Simulation summary

Compound & Functional & Remark & Adsorption energy from the free atom (negative if bound) [eV] \\
\hline
a single Ru adatom on two layers of pseudomorphic W on Mo(110) & PBEsol & the same calculation in r2SCAN+rVV10 missed its lab check on metal adatoms; the added element's arrangement is assumed & -7.464 \\
one adsorbed W atom on an Cu(111) substrate & r2SCAN+rVV10 & this method missed its lab check on metal adatoms & -3.137 \\
a single Sb adatom on Ru(0001) & r2SCAN+rVV10 & not checked against measurements & -4.711 \\